{"compound": "ZrPt2S6", "space_group": "C2/m", "system": "sheet, 1 layer", "method": "DFT (LDA)", "conduction band minimum below the vacuum level [eV]": 5.05}
{"compound": "monoclinic SrTeF6", "space_group": "C2/m", "system": "(100) slab, 8.9 Å slab", "method": "DFT (LDA)", "conduction band minimum below the vacuum level [eV]": 2.86}
{"compound": "CdBr2", "system": "sheet", "method": "r2SCAN+rVV10", "conduction band minimum below the vacuum level [eV]": 3.60}
{"compound": "tetragonal SrZn2P2", "space_group": "I4/mmm", "system": "(100) slab, 11.7 Å slab", "method": "TM", "conduction band minimum below the vacuum level [eV]": 3.48}